Simulation summary

## hexagonal Zn₂Pt₃Sc₃ (P6₃/mcm, #193)
r²SCAN results
mean Bader charge (Sc): 1.61 e
mean Bader charge (Pt): -1.82 e
mean Bader charge (Zn): 0.31 e

## ZnGaAl2 (P63/mmc)
r²SCAN results
mean Bader charge (Zn): -0.45 e
mean Bader charge (Ga): -0.55 e
mean Bader charge (Al): 0.50 e